Simulation summary

Crystal & Symmetry & Case & Method & Remark & E$_{form}$ (E$_F$ at midgap) [eV] & Defect charge state q (E$_F$ at midgap) [e] \\
\hline
monoclinic ZrO2 & P21/c & Mg on Zr's site, with the pure elements as reservoirs & rev-vdW-DF2 with HSE06 band edges & not checked against measurements & 4.22 & -2 \\
4H-SiC & - & hafnium replacing carbon, Wyckoff position 2b, coordinated by 4 Si at an average distance of 1.88 Å, chemical potentials referenced to the elemental phases (Δμ$_i$ = 0) & r2SCAN with HSE06 band edges & not converged with the cell's size; not checked against measurements & 8.66 & 2 \\
ordered Hf$_{0.5}$Zr$_{0.5}$O$_2$ & Cmmm & lead replacing zirconium, atoms exchanged with reservoirs of the pure elements & r2SCAN with HSE06 band edges & not checked against measurements & 8.44 & 0.00 \\